Crystal & Space group & System & Functional & Density of states within about 0.2 eV of the Fermi level [states/eV per atom] \\
\hline
Nb3C2 & R-3c & (0001) face, film 10.0 angstroms in thickness & DFT (PBEsol) & 0.607 \\